DFT results

Within RPBE ΔSCF on r2SCAN+rVV10 geometries, a surface Pt atom (bonded to 9 Pt, and to Si of the adsorbate; 0.1 Å above the adsorbate-free surface's top heavy atom; one of 2 alike) beside reacted SiH3(NiPr2) (split into C6H14NSi (on Pt) and 3 × H (on Pt)) on clean Pt(111) surface (coverage 0.94 per nm²) (remark: its lab check passed, but had no case like this; other products may be lower) is found to have a Pt 4f7/2 binding energy (referenced to the Fermi level, calibrated to one measured line) of 71.31 eV and a Pt 4f7/2 BE shift from the substrate signal of 0.25 eV.